{"formula": "amorphous In-Ga-O with In:Ga = 2:1", "case": "O atom (bonded to 2 In and 1 Ga; to 2 In and 2 Ga without the defect; 3.25 Å from the defect) at interstitial H (charge +1; as a hydroxyl; nearest metals In at 2.6 Å, Ga at 2.6 Å, In at 2.7 Å, In at 2.8 Å and In at 3.5 Å)", "xc": "LAK on r²SCAN geometries", "remark": "such values missed their lab check; a learned potential made the glass", "¹⁷O quadrupole coupling C_Q (eQV_zz/h) [MHz]": 3.12}
{"formula": "amorphous In-Zn oxide (In:Zn = 2:1)", "case": "O atom (bonded to 2 In and 2 Zn; 4.00 Å from the defect) at interstitial H (charge -1; as H on metal; nearest metals Zn at 2.0 Å, In at 2.0 Å, Zn at 2.0 Å, Zn at 2.3 Å and Zn at 3.1 Å)", "xc": "r²SCAN", "remark": "such values missed their lab check; a learned potential made the glass; it may ionize in a larger cell; usually not the lowest form at this charge; the sign means little, as η is near 1", "¹⁷O quadrupole coupling C_Q (eQV_zz/h) [MHz]": 1.84, "quadrupole asymmetry parameter η": 0.95}
{"formula": "amorphous In-Ga-Zn-O (In:Ga:Zn = 1:4:1)", "case": "O atom (bonded to 2 In and 1 Ga at 1.84 to 2.10 Å), pristine, quenched model 3", "xc": "LAK on r²SCAN geometries", "remark": "such values missed their lab check; a learned potential made the glass", "¹⁷O quadrupole coupling C_Q (eQV_zz/h) [MHz]": 4.58}
{"formula": "amorphous In-Ga-Zn-O (In:Ga:Zn = 10:1:1)", "case": "O atom (bonded to 4 In; to 3 In and 1 Ga without the defect; 3.35 Å from the defect) at an O vacancy (charge 0; the missing O was bonded to 3 In and 1 Ga; nearest metals Ga at 1.5 Å, In at 2.2 Å, In at 2.2 Å, In at 2.8 Å and In at 3.6 Å)", "xc": "HSE06 on r²SCAN geometries", "remark": "such values missed their lab check; a learned potential made the glass; the structure isn't a minimum in HSE06; includes a lasting rearrangement of the glass", "¹⁷O quadrupole coupling C_Q (eQV_zz/h) [MHz]": 2.29}
{"formula": "amorphous In-Ga-Zn-O (In:Ga:Zn = 2:3:1)", "case": "O atom (bonded to 1 In and 2 Ga; 3.27 Å from the defect) at an O vacancy with one H 2.6 Å away (charge -1; as H on metal; the missing O was bonded to 3 In; the metals nearest to the vacant site are In at 1.5 Å, In at 2.0 Å, In at 2.3 Å, Ga at 3.1 Å and Zn at 3.2 Å)", "xc": "HSE06 on r²SCAN geometries", "remark": "such values missed their lab check; a learned potential made the glass; metals trap two of the electrons, and in HSE06 such forms are almost never as stable as charge +1", "¹⁷O quadrupole coupling C_Q (eQV_zz/h) [MHz]": 4.79}
{"formula": "amorphous In-Ga-Zn-O (In:Ga:Zn = 1:1:2)", "case": "O atom (bonded to 1 In, 2 Ga and 1 Zn; 3.10 Å from the defect) at interstitial H (charge -1; as H on metal; nearest metals Zn at 1.6 Å, Ga at 1.7 Å, Ga at 3.5 Å, In at 3.5 Å and In at 3.6 Å)", "xc": "HSE06 on r²SCAN geometries", "remark": "such values missed their lab check; a learned potential made the glass; usually not the lowest form at this charge", "¹⁷O quadrupole coupling C_Q (eQV_zz/h) [MHz]": 3.88}
{"formula": "amorphous In-Ga-O with In:Ga = 1:5", "case": "O atom (bonded to 3 Ga; to 2 Ga without the defect; 3.92 Å from the defect) at interstitial H (charge -1; as a hydroxyl; nearest metals Ga at 2.2 Å, Ga at 2.3 Å, Ga at 2.3 Å, Ga at 2.6 Å and Ga at 2.7 Å)", "xc": "r²SCAN", "remark": "such values missed their lab check; a learned potential made the glass; metals trap two of the electrons, and in HSE06 such forms are almost never as stable as charge +1; includes a lasting rearrangement of the glass", "¹⁷O quadrupole coupling C_Q (eQV_zz/h) [MHz]": 5.66, "quadrupole asymmetry parameter η": 0.69}
{"formula": "amorphous In-Zn-O with In:Zn = 5:1", "case": "O atom (neighbours Zn at 1.97 Å (which has 4 O), In at 2.12 Å (6 O), In at 2.21 Å (6 O), In at 2.29 Å (3 O); 3.16 Å from the defect) at an O vacancy (charge 0; the missing O was bonded to 3 In; nearest metals In at 1.6 Å, In at 1.9 Å, In at 2.1 Å, In at 3.6 Å and In at 3.6 Å)", "xc": "LAK on r²SCAN geometries", "remark": "such values missed their lab check; a learned potential made the glass; the sign means little, as η is near 1", "¹⁷O quadrupole coupling C_Q (eQV_zz/h) [MHz]": 1.91, "quadrupole asymmetry parameter η": 0.96}
{"formula": "amorphous In-Ga-Zn oxide (In:Ga:Zn = 1:3:6)", "case": "O atom (bonded to 2 Ga and 2 Zn; 3.36 Å from the defect) at an O vacancy (charge +2; the missing O was bonded to 1 Ga and 3 Zn; nearest metals Zn at 2.0 Å, Zn at 2.0 Å, Ga at 2.2 Å, Zn at 2.8 Å and Ga at 3.0 Å)", "xc": "HSE06 on r²SCAN geometries", "remark": "such values missed their lab check; a learned potential made the glass; includes a lasting rearrangement of the glass", "¹⁷O quadrupole coupling C_Q (eQV_zz/h) [MHz]": -2.84}
{"formula": "amorphous Ga-Zn oxide (Ga:Zn = 1:5)", "case": "O atom (bonded to 4 Zn; 3.49 Å from the defect) at an O vacancy (charge +2; the missing O was bonded to 4 Zn; nearest metals Zn at 2.1 Å, Zn at 2.6 Å, Zn at 2.7 Å, Zn at 2.8 Å and Zn at 3.4 Å)", "xc": "HSE06 on r²SCAN geometries", "remark": "such values missed their lab check; a learned potential made the glass; the sign means little, as η is near 1", "¹⁷O quadrupole coupling C_Q (eQV_zz/h) [MHz]": 1.28}
{"formula": "amorphous In-Ga-Zn-O (In:Ga:Zn = 3:1:1)", "case": "O atom (bonded to 2 In and 1 Ga at 1.94 to 2.12 Å), pristine, quenched model 7", "xc": "LAK on r²SCAN geometries", "remark": "such values missed their lab check; a learned potential made the glass", "¹⁷O quadrupole coupling C_Q (eQV_zz/h) [MHz]": 3.63}
{"formula": "amorphous In-Ga-O with In:Ga = 1:1", "case": "O atom (of a hydroxyl; neighbours In at 2.12 Å (which has 6 O), In at 2.12 Å (5 O), In at 2.64 Å (6 O); H at 0.972 Å; 0.97 Å from the defect) at two interstitial H from a split H2 (charge 0; as one H on metal and a hydroxyl; the metals nearest to either H are In at 1.8 Å, Ga at 2.3 Å, In at 2.7 Å, In at 2.7 Å and In at 2.8 Å)", "xc": "LAK on r²SCAN geometries", "remark": "such values missed their lab check; a learned potential made the glass", "¹⁷O quadrupole coupling C_Q (eQV_zz/h) [MHz]": -5.82, "quadrupole asymmetry parameter η": 0.58}
{"formula": "amorphous In-Ga-Zn-O (In:Ga:Zn = 2:1:3)", "case": "O atom (bonded to 3 In and 1 Zn; 2.73 Å from the defect) at an O vacancy holding two H (charge 0; as two H on metals; the missing O was bonded to 3 In and 1 Zn; nearest metals In at 2.0 Å, Zn at 2.3 Å, In at 2.5 Å, In at 2.5 Å and Zn at 2.6 Å)", "xc": "r²SCAN", "remark": "such values missed their lab check; a learned potential made the glass", "¹⁷O quadrupole coupling C_Q (eQV_zz/h) [MHz]": -2.87, "quadrupole asymmetry parameter η": 0.63}
{"formula": "amorphous In-Ga oxide (In:Ga = 1:2)", "case": "O atom (bonded to 1 In and 3 Ga at 1.94 to 2.23 Å), defect-free, quenched sample 3", "xc": "r²SCAN with semicore states", "remark": "such values missed their lab check; a learned potential made the glass", "¹⁷O quadrupole coupling C_Q (eQV_zz/h) [MHz]": 1.46}
{"formula": "amorphous In-Ga-Zn-O (In:Ga:Zn = 5:1:6)", "case": "O atom (bonded to 2 In and 2 Zn; 3.01 Å from the defect) at interstitial H (charge -1; as a hydroxyl; nearest metals Zn at 2.2 Å, Zn at 2.4 Å, In at 2.5 Å, Zn at 2.7 Å and In at 2.7 Å)", "xc": "LAK on r²SCAN geometries", "remark": "such values missed their lab check; a learned potential made the glass; it may ionize in a larger cell; metals trap two of the electrons, and in HSE06 such forms are almost never as stable as charge +1; the sign means little, as η is near 1", "¹⁷O quadrupole coupling C_Q (eQV_zz/h) [MHz]": -1.38}
{"formula": "amorphous In-Zn-O with In:Zn = 1:2", "case": "O atom (bonded to 2 In and 2 Zn at 1.96 to 2.23 Å), pristine, quenched model 5", "xc": "r²SCAN with semicore states", "remark": "such values missed their lab check; a learned potential made the glass", "¹⁷O quadrupole coupling C_Q (eQV_zz/h) [MHz]": 2.82}